DFT results

[PBEsol] ZrAuIn, slab cut parallel to the (10-10) plane, thickness: approx. 12 Å, indexing: ordered cell, substitution: Cu for outermost Au: magnetization M = 0.11 μ_B/atom